We ran MS1 on neutral O at an interstitial site in Pd3Se8 in R-3 (44 atoms per supercell) and found that its average DOS within approximately ±0.4 eV of the Fermi level is 0.515 states/eV per atom.